{"compound": "orthorhombic K4Ag2SbAs", "space_group": "#38", "method": "HSE06 hybrid DFT", "remark": "doubtful: it includes the strain energy of another functional's geometry", "alloy formation enthalpy from the Cmcm parent compounds K2AgAs and K2AgSb [meV/atom]": 3.082}